Simulation summary

Task: estimate the BEEF-vdW result for neutral F_i in Sc2IrBiO8 (scandium iridium bismuth oxide) (space group Cmmm, #65) (supercell size: 24 atoms) (remark: not the ground state).
Answer: net spin magnetic moment per cell 3.001 Bohr magnetons and max. atomic spin moment ms 0.804 Bohr magnetons